Simulation summary

Within rev-vdW-DF2, a (110) slab of PtLa [Fm$\bar{3}$m] (4.2 Å thin film) is found to have a density of electronic states g(E) within roughly 0.2 eV on either side of the Fermi level of 0.914 states/eV per atom.
CsV5Se8 [C2/m] was studied in PBEsol (remark: doubtful), where its density of electronic states g(E) within roughly 0.4 eV on either side of the Fermi level equals 0.627 states/eV per atom, its degree of spin polarisation around E$_{F}$ equals 35.11 % and its maximum atom-resolved spin moment equals 1.680 μB.
Within HSE06, Sb substituting for As in Be2Si2P3As [C2] (1 in 6) (remark: doubtful: it includes the strain energy of another functional's geometry) is found to have a substitution energy E$_{sub}$ of 1.14 eV.
L12 Ir$_{3}$Ti [Pm$\bar{3}$m] was studied in rVV10, where its density of electronic states g(E) within roughly 0.4 eV on either side of the Fermi level equals 0.734 states/eV per atom.
Within PBEsol, a neutral O vacancy in ZnInNO [Pmc21] (32-atom cell, from the pure elements) is found to have a formation enthalpy of 3.57 eV.
A (110) slab of SnIn$_{2}$Se [I$\bar{4}$2d] (6.7 Å thin film) was studied in HSE06, where its electron affinity equals 4.02 eV.
Within r2SCAN, a neutral missing Mg atom (v$_\text{Mg}$) in ordered Mg$_{0.5}$Hg$_{0.5}$Se [Pmn2$_{1}$] (32-atom supercell) is found to have an average outward relaxation of the first-neighbor shell around the defect of -0.144 Å and a max. displacement of host atoms of 0.259 Å.
Pt substituting for Al (Pt$_\text{Al}$) (site 2 of 2) in D022 titanium trialuminide (site fraction 1/27) was studied in r2SCAN, where its density of electronic states g(E) within roughly 0.4 eV on either side of the Fermi level equals 0.500 states/eV per atom.
Within r2SCAN, Sc$_{4}$CSeS$_{2}$ [Cmmm] is found to have a formation energy of -1.85 eV/atom.
Within rVV10, a sheet of MnAs2F12 [P-1] (1 layer) is found to have a VBM depth below vacuum of 8.03 eV.
Within HSEsol, LiPtLa$_{2}$InMg$_{3}$ [Cm] is found to have a density of electronic states g(E) within roughly 0.4 eV on either side of the Fermi level of 0.512 states/eV per atom.
The (110) surface of Cs2NaTiF6 [Fm-3m] (9.3 Å film) was studied in PBEsol, where its electron affinity equals 1.99 eV.
Ag$_{2}$BeGeO$_{4}$ [I$\bar{4}$] was studied in r2SCAN, where its unit-cell parameter a equals 4.959 Å and its lattice constant c equals 7.680 Å.
A (101) slab of RhW [P4/mmm] (11.2 Å thin film) was studied in PBEsol, where its density of electronic states g(E) within roughly 0.2 eV on either side of the Fermi level equals 0.756 states/eV per atom.
Pb substituting for Mg (Pb$_\text{Mg}$) in orthorhombic magnesium metasilicate perovskite (site fraction 1/8) was studied in r2SCAN, where its substitution energy E$_{sub}$ equals 7.13 eV.
A (11$\bar{2}$0) slab of ordered Rb$_{0.5}$K$_{0.5}$CdAs [P$\bar{3}$m1] (6.8 Å thin film) was studied in HISS, where its theoretical lowest direct band-gap energy E$_{dir}$ equals 1.165 eV.